## aluminium nitride (AlN), defect pair of C substituting for N and Hf substituting for Al, charge +1, spin 1/2, about C3v symmetry, nucleus: Al with 4 N at 1.88 to 1.95 Å, 7.05 Å from the atom with the most spin
HSE06 hybrid DFT results
remark: the isotropic part lacks core polarization
smallest-magnitude principal value of the ²⁷Al hyperfine tensor: 0.06 MHz
²⁷Al principal hyperfine constant Aii (middle in magnitude): 0.06 MHz
largest-magnitude principal value of the ²⁷Al hyperfine tensor: 0.96 MHz

## alpha-aluminium oxide, defect pair of Cl substituting for O and La substituting for Al, charge 0, spin 1/2, about C1 symmetry, nucleus: Al with 6 O at 1.80 to 2.03 Å, 4.9 Å from the atom with the most spin
HSE06 hybrid DFT results
remark: this charge is never the stable one; the isotropic part lacks core polarization
smallest-magnitude principal value of the ²⁷Al hyperfine tensor: 40.7 MHz
²⁷Al principal hyperfine constant Aii (middle in magnitude): 40.9 MHz
largest-magnitude principal value of the ²⁷Al hyperfine tensor: 44.7 MHz